Task: estimate the DFT-r2SCAN result for the Mössbauer hyperfine parameters of 119Sn in tetragonal Sn<sub>4</sub>CrMg [I4/mcm, No. 140].
Answer: isomer shift against CaSnO3 or SnO2 (Sn) 2.39 mm/s, quadrupole splitting (Sn) 0.98 mm/s, field gradient Vzz (Sn) -11.8 ×10²¹ V/m² and field gradient's asymmetry (Sn) 0.22

Q: What does DFT-r2SCAN give for the Mössbauer hyperfine parameters of 119Sn in orthorhombic SnNbSb [Fmmm, No. 69]?
A: The isomer shift against CaSnO3 or SnO2 (Sn) is 2.06 mm/s, the quadrupole splitting (Sn) is 1.57 mm/s, the field gradient Vzz (Sn) is -17.4 ×10²¹ V/m² and the field gradient's asymmetry (Sn) is 0.75.

Q: What does DFT-r2SCAN give for the Mössbauer hyperfine parameters of 119Sn in orthorhombic SnAu<sub>2</sub>Sr<sub>2</sub> [Immm, No. 71]?
A: The isomer shift against CaSnO3 or SnO2 (Sn) is 1.96 mm/s, the quadrupole splitting (Sn) is 1.10 mm/s, the field gradient Vzz (Sn) is -13.3 ×10²¹ V/m² and the field gradient's asymmetry (Sn) is 0.16.

Task: estimate the DFT-r2SCAN result for the Mössbauer hyperfine parameters of 119Sn in trigonal SnPd<sub>2</sub>S<sub>3</sub> [P-3m1, No. 164].
Answer: isomer shift against CaSnO3 or SnO2 (Sn) 2.94 mm/s, quadrupole splitting (Sn) 0.85 mm/s, field gradient Vzz (Sn) -10.2 ×10²¹ V/m² and field gradient's asymmetry (Sn) 0.00

Q: What does r2SCAN+rVV10 give for the Mössbauer hyperfine parameters of 119Sn in monoclinic SnMgK<sub>2</sub>Br<sub>6</sub> [P2<sub>1</sub>/c, No. 14]?
A: The isomer shift against CaSnO3 or SnO2 (Sn) is 4.24 mm/s, the quadrupole splitting (Sn) is -0.11 mm/s, the field gradient Vzz (Sn) is 1.21 ×10²¹ V/m² and the field gradient's asymmetry (Sn) is 0.64.

Q: What does DFT-r2SCAN give for the Mössbauer hyperfine parameters of 119Sn in monoclinic SnFeLaSrO<sub>6</sub> [Pc, No. 7]?
A: The isomer shift against CaSnO3 or SnO2 (Sn) is 0.17 mm/s, the quadrupole splitting (Sn) is -0.08 mm/s, the field gradient Vzz (Sn) is 0.94 ×10²¹ V/m² and the field gradient's asymmetry (Sn) is 0.68.

Q: What does r2SCAN+rVV10 give for the Mössbauer hyperfine parameters of 119Sn in tetragonal Sn<sub>2</sub>InSe<sub>3</sub> [I4/mmm, No. 139]?
A: The isomer shift against CaSnO3 or SnO2 (Sn) is 3.65 mm/s, the quadrupole splitting (Sn) is -0.06 mm/s, the field gradient Vzz (Sn) is 0.72 ×10²¹ V/m² and the field gradient's asymmetry (Sn) is 0.00.

Task: estimate the DFT-r2SCAN result for the 119Sn Mössbauer spectrum of NiSnTe [Pca21].
Answer: isomer shift against CaSnO3 or SnO2 (Sn) 2.31 mm/s, quadrupole splitting (Sn) -1.40 mm/s, field gradient Vzz (Sn) 16.5 ×10²¹ V/m² and field gradient's asymmetry (Sn) 0.38

Q: What does DFT-r2SCAN give for the Mössbauer hyperfine parameters of 119Sn in monoclinic SnNaBrF<sub>2</sub> [P2<sub>1</sub>/m, No. 11]?
A: The isomer shift against CaSnO3 or SnO2 (Sn) is 3.82 mm/s, the quadrupole splitting (Sn) is 1.44 mm/s, the field gradient Vzz (Sn) is -17.3 ×10²¹ V/m² and the field gradient's asymmetry (Sn) is 0.18.

Q: What does r2SCAN+rVV10 give for the Mössbauer hyperfine parameters of 119Sn in tetragonal SnHgTl<sub>2</sub>S<sub>4</sub> [I-42m, No. 121]?
A: The isomer shift against CaSnO3 or SnO2 (Sn) is 1.38 mm/s, the quadrupole splitting (Sn) is 0.26 mm/s, the field gradient Vzz (Sn) is -3.15 ×10²¹ V/m² and the field gradient's asymmetry (Sn) is 0.00.

Task: estimate the r2SCAN+rVV10 result for the Mössbauer hyperfine parameters of 119Sn in triclinic Li<sub>2</sub>SnSe<sub>3</sub>·7H<sub>2</sub>O [P-1, No. 2].
Answer: isomer shift against CaSnO3 or SnO2 (Sn) 1.57 mm/s, quadrupole splitting (Sn) 1.15 mm/s, field gradient Vzz (Sn) -12.9 ×10²¹ V/m² and field gradient's asymmetry (Sn) 0.70

Q: What does r2SCAN+rVV10 give for the Mössbauer hyperfine parameters of 119Sn in tetragonal SnLaSe [P4/nmm, No. 129]?
A: The isomer shift against CaSnO3 or SnO2 (Sn) is 2.15 mm/s, the quadrupole splitting (Sn) is 1.77 mm/s, the field gradient Vzz (Sn) is -21.4 ×10²¹ V/m² and the field gradient's asymmetry (Sn) is 0.00.

Q: What does DFT-r2SCAN give for the Mössbauer hyperfine parameters of 119Sn in tetragonal SnInMg [I4mm, No. 107]?
A: The isomer shift against CaSnO3 or SnO2 (Sn) is 2.66 mm/s, the quadrupole splitting (Sn) is 0.41 mm/s, the field gradient Vzz (Sn) is -4.98 ×10²¹ V/m² and the field gradient's asymmetry (Sn) is 0.00.

Task: estimate the DFT-r2SCAN result for the Mössbauer hyperfine parameters of 119Sn in orthorhombic SnCa<sub>2</sub>N [Cmcm, No. 63].
Answer: isomer shift against CaSnO3 or SnO2 (Sn) 2.28 mm/s, quadrupole splitting (Sn) 0.86 mm/s, field gradient Vzz (Sn) -9.75 ×10²¹ V/m² and field gradient's asymmetry (Sn) 0.62

Q: What does r2SCAN+rVV10 give for the Mössbauer hyperfine parameters of 119Sn in rhombohedral SnPb<sub>3</sub>Sr<sub>3</sub>S<sub>8</sub> [R-3m, No. 166]?
A: The isomer shift against CaSnO3 or SnO2 (Sn) is 1.07 mm/s, the quadrupole splitting (Sn) is 0.09 mm/s, the field gradient Vzz (Sn) is -1.03 ×10²¹ V/m² and the field gradient's asymmetry (Sn) is 0.00.

Q: What does r2SCAN+rVV10 give for the 119Sn Mössbauer spectrum of Ag2HgSnTe2S2 [C2]?
A: The isomer shift against CaSnO3 or SnO2 (Sn) is 1.73 mm/s, the quadrupole splitting (Sn) is 0.10 mm/s, the field gradient Vzz (Sn) is -1.04 ×10²¹ V/m² and the field gradient's asymmetry (Sn) is 0.79.